{"formula": "SnSSe", "case": "free-standing 2D crystal", "xc": "GGA-PBEsol", "remark": "without LO-TO splitting", "highest Γ-point phonon frequency [cm-1]": 326}
{"formula": "W3MoO8", "sg": "P-6m2", "xc": "r2SCAN+rVV10", "remark": "without LO-TO splitting", "highest Γ-point phonon frequency [cm-1]": 750}
{"formula": "PtPdSi2", "sg": "No. 11", "case": "(010) plane strained biaxially by -3%, remaining dimensions unchanged", "xc": "GGA-PBEsol", "remark": "without LO-TO splitting", "highest Γ-point phonon frequency [cm-1]": 424}
{"formula": "HfSeTe", "sg": "No. 10", "case": "uniaxial strain ε = -1.2% along [100]", "xc": "PBE+D3(BJ)", "remark": "without LO-TO splitting", "highest Γ-point phonon frequency [cm-1]": 205}